First-principles data

formula, space group, method, result
GeP₄Si₂, No. 164, r²SCAN+rVV10, density 3.07 g/cm^3; E_compound − E_competing phases 146 meV atom⁻¹; cohesive energy of the solid 3.98 eV per atom; DOS at the Fermi level 0.12 per eV per atom
CrO₇P₂, No. 14, r²SCAN+U, density 3.08 g/cm^3; E_compound − E_competing phases 23 meV atom⁻¹